First-principles data

HISS run on elemental silicon, C interstitial (C_i), total magnetization (μB): 0 for q = 0, 1 for q = -1 finished: configuration-coordinate difference ΔQ between the q = 0 and q = -1 equilibrium geometries = 1.54 amu^½ Å, max. atomic displacement, 0/-1 = 0.26 Å
r²SCAN run on hafnium(IV) oxide (space group No. 29), Al substitutional on Hf (Al_Hf), total magnetization (μB): 2 for q = +1, 1 for q = 0 (remark: the same atoms are lower as another defect; one charge would lose its carrier to a band) finished: configuration-coordinate difference ΔQ between the q = +1 and q = 0 equilibrium geometries = 2.48 amu^½ Å, max. atomic displacement, +1/0 = 0.12 Å
DD-r²SCAN run on α-aluminum(III) oxide (space group No. 167), Au substitutional on Al (Au_Al), total magnetization (μB): 1 for q = +1, 2 for q = 0 finished: configuration-coordinate difference ΔQ between the q = +1 and q = 0 equilibrium geometries = 1.84 amu^½ Å, max. atomic displacement, +1/0 = 0.13 Å
HSE06 run on beta-carborundum, Zn substitutional on Si (Zn_Si), total magnetization (μB): 2 for q = 0, 1 for q = -1 finished: configuration-coordinate difference ΔQ between the q = 0 and q = -1 equilibrium geometries = 0.95 amu^½ Å, max. atomic displacement, 0/-1 = 0.09 Å
DD-r²SCAN run on alpha-quartz silicon(IV) oxide, P substitutional on Si adjacent to a Sn substitutional on Si (P_Si–Sn_Si), M_tot = 1 μ_B at q = 0, M_tot = 0 μ_B at q = -1, metastable state at q = -1 finished: configuration-coordinate difference ΔQ between the q = 0 and q = -1 equilibrium geometries = 4.57 amu^½ Å, max. atomic displacement, 0/-1 = 0.53 Å
HISS run on beta-Ga2O3 (space group C2/m), Cd on Ga's site, on the Ga site with 6 O neighbours at a mean 2.00 Å, net spin 1 μB at charge 0 and 0 μB at charge -1 finished: configuration-coordinate difference ΔQ between the q = 0 and q = -1 equilibrium geometries = 2.72 amu^½ Å, max. atomic displacement, 0/-1 = 0.20 Å
HISS run on bixbyite diindium trioxide, Te substitutional on O (Te_O), total magnetization (μB): 1 for q = +1, 0 for q = 0 (remark: one charge is never the lowest (negative U)) finished: configuration-coordinate difference ΔQ between the q = +1 and q = 0 equilibrium geometries = 6.36 amu^½ Å, max. atomic displacement, +1/0 = 0.41 Å